| Crystal | Symmetry | Case | Theory | Remark | Defect formation energy [eV] |
|---|---|---|---|---|---|
| AlB2-type MnB2 | P6/mmm | neutral Mn vacancy, 24-atom cell, B-rich | PBEsol | doubtful: it includes the strain energy of another functional's geometry | 0.8 |
| CrVS₄ | P6̄m2 | neutral chromium on the vanadium site (Cr_V), 24-atom simulation cell, with respect to the elemental phases | PBE+D3(BJ) | - | 0.5 |
| Mg₃ZnO₄ | P4̄2m | neutral magnesium vacancy (V_Mg) (site 2 of 2), referenced to the elemental phases, 32 atoms per supercell, biaxial ε∥ = -1% in (001) | PET-OMat-S+D3(BJ) (machine-learned potential) | - | 8.6 |
| Nb2CP | P63/mmc | neutral Nb vacancy, 32-atom cell, from the pure elements | PBEsol | - | 4.0 |
| hexagonal close-packed Os | - | neutral carbon interstitial (Cᵢ), 36-atom simulation cell, with respect to the elemental phases | MACE-MPA-0 (machine-learned potential) | - | 2.9 |
| CoFe | Cmmm | neutral Fe vacancy, 32-atom cell, Co-rich | MACE-MPA-0 (machine-learned potential) | - | 1.9 |
| Pb₂SnBr₂I₄ | P3m1 | neutral iodine on the bromine site (I_Br) (next to 3 Sn), 36-atom simulation cell, with respect to the elemental phases | PET-OMat-S+D3(BJ) (machine-learned potential) | - | 0.3 |
| Be₂Al₃GaO₈ | Pm | neutral aluminum vacancy (V_Al) (site 1 of 3), 42-atom simulation cell, with respect to the elemental phases | PW91 | doubtful: it includes the strain energy of another functional's geometry | 11.9 |
| Nb2S3Te | P3m1 | neutral Te-on-S antisite (site 3 of 3), 24-atom cell, from the pure elements | PET-OMat-S (machine-learned potential) | doubtful: it includes the strain energy of another functional's geometry | 1.3 |
| matlockite-type BaFCl | P4/nmm | neutral barium vacancy (V_Ba), 24-atom simulation cell, with respect to the elemental phases | r²SCAN | - | 12.5 |
| Pt₂CuAl | P4/mmm | neutral platinum vacancy (V_Pt), 32-atom simulation cell, with respect to the elemental phases | PET-OMAD-S (machine-learned potential) | - | 2.0 |
| Ca6O4SeS | P-3m1 | neutral O vacancy (site 2 of 2), 36-atom cell, from the pure elements | PBE+D3(BJ) | doubtful: it includes the strain energy of another functional's geometry | 6.7 |
| InGaSeTe | - | neutral indium vacancy (V_In) in a sheet, 36-atom simulation cell, with respect to the elemental phases | PBE | doubtful: it includes the strain energy of another functional's geometry | 1.9 |
| BiSb₃Te₆ | - | neutral tellurium vacancy (V_Te) (site 5 of 6) in a sheet, 20-atom simulation cell, with respect to the elemental phases | PBEsol | - | 1.2 |
| AgAl | P6̄m2 | neutral silver on the aluminum site (Ag_Al), Al-rich case, periodic cell with 36 atoms | PBE | - | -0.3 |
| ScIn₂GaO₆ | R3 | neutral gallium on the indium site (Ga_In) (site 2 of 2), 40-atom simulation cell, with respect to the elemental phases | RPBE | doubtful: it includes the strain energy of another functional's geometry | -0.5 |